Computed values

According to r²SCAN+rVV10, an O vacancy in the near-interface region of amorphous Al2O3 on a single WSe2 layer (within a-Al2O3, 4.1 Å beyond interface 1, first shell of 4 Al) (remark: one site in one model; one charge is only metastable; the glass itself may hold the carrier; includes a wider rearrangement of the stack; not converged with the cell's size; an unsure charge correction; a lower structure may be missing; the same calculation in HSE06 missed its lab check) has a (+2/+1) charge transition level above the VBM of monolayer WSe2 of 2.39 eV and a (+2/0) charge transition level above the VBM of monolayer WSe2 of 1.95 eV.